At the rev-vdW-DF2 level, the band of the antisymmetric Si-C stretch of CH3 bonded to Si (mixed with the rock of CH3 bonded to Si; 2 modes per cell) at the reacting site after the step O-H* + SiMe3(NMe2) → O-SiMe3* + HNMe2 on dried a-SiO2 with strained, exposed Si and 1.4 × 10¹⁴ free OH groups per cm² (in-plane cell area of 1.5 nm²) (remark: not checked against measurements; one small patch, and a learned potential made the glass; the product may have lower forms) shows an IR intensity per cell with the field normal to the surface of 1.1 km/mol.
According to r2SCAN on r2SCAN+rVV10 geometries, a slab model of the orthorhombic Pca21 ZrO2 (001) surface (free-standing, 6 cation layers) (polar c axis, 1×2 supercell, 2 OH⁻ adsorbed on the positive surface and as many H⁺ on the negative, 2 Ga substituting for Zr and 1 O vacancy, all per 53 Å² cell, dopants in the central layers) (remark: not checked against measurements; the doped film is only metastable; includes a rearrangement of a face; sensitive to the arrangement of H; its sign can depend on which middle layer the dopants took) has a doping-induced change in the vacuum level difference (positive polar surface minus negative polar surface) of -0.84 eV.